Sr3BaO4 (Pm-3m, cubic) was studied in mBJ, where its computed minimum direct band gap equals 4.091 eV.